Computed values

According to r2SCAN+rVV10, a single Mg adatom at an A step (with a square microfacet) of Ru(0001) (remark: this method missed its lab check on barriers; the program warned about an electronic state; the slab's magnetism may be an artefact) has a hopping barrier on the upper terrace of 0.066 eV and a barrier for descending the step by a hop, from its upper edge of 0.288 eV. According to r2SCAN ΔSCF on r2SCAN+rVV10 geometries, an O atom (in C4H10O2Sb; bonded to C and Sb) of the adsorbed product of the step O-H* + Sb(OEt)3 → O-Sb(OEt)2* + EtOH on α-cristobalite SiO2(101) with 4.9 single silanols per nm² (coverage 0.61 per nm²) (remark: its lab check passed, but had no case like this; the product may have lower forms; less sure, as electrons probably drifted into a level that the hole pulls down) has a core-level O 1s binding energy (from the vacuum level of the adsorbate-free surface, calibrated to one measured line) of 536.82 eV, a core-level O 1s binding-energy shift (relative to the substrate's own line) of -1.15 eV and a final-state (screening) part of the O 1s shift (relative to the substrate's own line) of -0.62 eV. According to DFT (r2SCAN), B_Ta in a-Ta₇₅Si₂₅ (mean over sites) (remark: not checked against measurements; a learned potential made the glass; sites were chosen for an easy hop of the host's atom) has a barrier to hop into a neighbouring Ta vacancy of 1.08 eV. At the hybrid DFT (HSE06) level, interstitial O in diamond-cubic Ge (Fd-3m) (in the lowest form on its migration path) (remark: the same calculation in r2SCAN missed its lab check) shows a relaxation volume (charge 0) of 14.0 Å³. According to harmonic transition-state theory on RPBE//rev-vdW-DF2, the elementary step SiHF₃* + * → SiF₃* + H* on Pt(111) (remark: the path may rise further; it probably has a faster way to split; only an estimate, as no saddle converged) has a log10 of the backward rate constant in s⁻¹ (300 °C, per site at unit coverages) of -3.5 and a log10 of the reaction probability per collision from the gas (300 °C) of -10.5. According to r2SCAN+rVV10//rev-vdW-DF2, the reaction Ti(CH3)2Cp2* → Ti(cyclo[CCHCHCHCH])(CH3)2(Cp)* + H* on N/Ti-terminated TiN(100) (remark: this method puts whole depositions too far uphill) has a reaction energy (each species adsorbed separately) of 0.03 eV. According to DFT (r2SCAN), indium diffusing interstitially in RuSi (Pm3̄m) has a Bader charge of In (at the transition state) of 0.15 e, a magnetic moment of In (at the transition state) of 0 μB, a relaxation volume (at the transition state) of 37.3 Å³, a shortest In-Si distance (at the transition state) of 2.31 Å and a shortest In-Ru distance (at the transition state) of 2.40 Å. According to optB88-vdW//rev-vdW-DF2, the reaction SiBrCl2* → SiCl2* + Br* on Mo/Si-terminated tetragonal MoSi2(110) (remark: the same calculation in rev-vdW-DF2 missed its lab check) has an activation barrier from the adsorbed reactant of 0.00 eV. At the ωB97X-D3(BJ) level, the protolytic ligand substitution of ReF₆(g) with (CH₃)₃CNH₂(g) that produces Re((CH₃)₃CNH)F₅(g) and releases HF(g) shows a Re-N distance (new bond in the first product) of 1.88 Å, a Re-N Mayer bond order (new bond in the first product) of 1.48, a Hirshfeld charge on the Re in the first product of 0.81 e, a H-F distance (new bond in the second product) of 0.93 Å and a H-F Mayer bond order (new bond in the second product) of 0.97. According to LAK on r2SCAN geometries, an O atom (neighbours Ga at 1.88 Å (which has 4 O), Ga at 1.91 Å (4 O), In at 2.19 Å (4 O); 2.44 Å from the defect) at an O vacancy holding one H (charge 0; as H on metal; the missing O was bonded to 3 In; nearest metals In at 2.1 Å, In at 2.2 Å, In at 2.3 Å, Ga at 3.0 Å and Zn at 3.4 Å) in amorphous In-Ga-Zn oxide (In:Ga:Zn = 4:2:3) (remark: not checked against measurements; a learned potential made the glass; it may ionize in a larger cell; this form is never the stable one in HSE06) has an isotropic ¹⁷O hyperfine coupling of -106 MHz, a principal ¹⁷O hyperfine value (smallest in size) of -96.0 MHz, a principal ¹⁷O hyperfine value (middle in size) of -97.0 MHz and a principal ¹⁷O hyperfine value (largest in size) of -124 MHz. At the harmonic transition-state theory on r2SCAN+rVV10//rev-vdW-DF2 level, the reaction SiH2Cl2* → SiH2Cl* + Cl* on Si-terminated tetragonal WSi2(112) precovered with 4.8 CH3 per nm² (1.24 nm² cell) (remark: the same calculation in rev-vdW-DF2 missed its lab check on clean surfaces' barriers; the barrier may be too high, as the path starts above the reactants' lowest state; the layer rearranges into a higher form than its reference, and a lower one may exist) shows a log10 of the forward rate constant in s⁻¹ (200 °C) of -7.1, a log10 of the forward rate constant in s⁻¹ (300 °C) of -3.8, a log10 of the forward rate constant in s⁻¹ (400 °C) of -1.5 and a log10 of the reaction probability per collision from the gas (300 °C, if the layer doesn't block it) of -17.5. According to DFT (r2SCAN), a Zn atom (neighbours O at 1.96, 1.98, 2.14 and 2.37 Å; H at 1.61 Å; nearest metal Ga at 2.65 Å; 1.61 Å from the defect) at an O vacancy holding one H (charge -1; as H on metal; the missing O was bonded to 2 In, 1 Ga and 1 Zn; nearest metals In at 1.8 Å, In at 2.2 Å, Ga at 2.4 Å, Zn at 2.8 Å and Zn at 3.4 Å) in amorphous In-Ga-Zn-O (In:Ga:Zn = 2:1:3) (remark: such values missed their lab check; a learned potential made the glass; it may ionize in a larger cell; metals trap two of the electrons, and in HSE06 such forms are almost never as stable as charge +1; includes a lasting rearrangement of the glass) has a quadrupole coupling C_Q of ⁶⁷Zn of 34.1 MHz and a field-gradient asymmetry η of 0.14.